DFT-r2SCAN predicts that AlB4Zn (space group P6/mmm) (constrained to the MgAlB4 lattice) has a D(E) averaged from about 0.2 eV below to about 0.2 eV above EF of 0.124 states/eV per atom. DFT (LDA) predicts that Al2CuNi (space group Cm) has a D(E) averaged from about 0.2 eV below to about 0.2 eV above EF of 0.232 states/eV per atom, a Fermi-surface average of vF of 8.361 10⁵ m/s, an unscreened plasma energy averaged over polarisation directions of 6.181 eV and a product of resistivity and electron mean free path, averaged over directions of 12.03 10⁻¹⁶ Ω m². DFT-r2SCAN gives CdO3Sr2 (space group I4/mmm) (at 8 gigapascals) a V/N of 14.8 Å3/atom. DFT (LDA) gives HgPb3Te4 (space group R3m) (remark: doubtful) a CBM effective mass of 0.49 m₀. PET-OMAD-S (machine-learned potential) predicts that AuIn5Y (space group P4/mmm) has a formation energy from the elements of -0.33 eV atom⁻¹. HSE06+D3(BJ) predicts that F8MgNbO2V (space group Cm) (+1.2% axial strain in the [100] direction) has a lowest zone-center optical phonon frequency (negative if imaginary) of 51.20 1/cm. DFT-r2SCAN predicts that Au2In4Ni (space group R-3m) (constrained to the PdAu2In4 lattice) (remark: without LO-TO splitting) has a highest Γ-point phonon frequency of 202 1/cm. DFT-PBEsol gives CdPb2Sn3Te6 (space group C2/m) a Te-site bond length averaged over the 6 nearest neighbours of 3.149 Å. DFT-HSE06 gives ClCuF5LiSr (space group P1) a magnetic moment per atom of 0.22 Bohr magnetons per atom. DFT-HSE06 predicts that CuFSeSr (space group P4/nmm) (+1% axial strain in the [110] direction) (remark: without LO-TO splitting) has a highest Γ-point phonon frequency of 299 1/cm. DFT (LDA) gives C2Hf4InZn (space group P-6m2) (constrained to the MgHf4InC2 lattice) a D(E) averaged from about 0.2 eV below to about 0.2 eV above EF of 0.514 states/eV per atom. DFT-PBEsol predicts that YAlO2S (space group P4mm) has a V/N of 14.4 Å3/atom. DFT-HSE06 predicts that Ga3Mg5Sr2 (space group Amm2) has a S-wave velocity of the polycrystalline material of 2.507 km/s and a Debye temperature ΘD from the average sound velocity of 281.0 K. B1WC gives LiVCoAl (space group F-43m) (+2.4% biaxial strain in the (001) plane) a V/N of 11.7 Å3/atom. SevenNet-0 (machine-learned potential) gives Li2BiSbSe4 (space group P2/m) a G_Hill of 16.56 GPa, a Hill-averaged Young's modulus of 43.53 GPa, a Poisson's ratio (Voigt–Reuss–Hill average) of 0.314, a longitudinal wave velocity of the polycrystalline aggregate of 3.280 km/s, a S-wave velocity of the polycrystalline material of 1.706 km/s and a Debye temperature ΘD from the average sound velocity of 196.8 K. GW (G₀W₀@r2SCAN) predicts that AlN3Sc2 (space group I4/mmm) (+0.75% axial strain in the [001] direction) has a calculated VBM–CBM gap of 1.41 eV.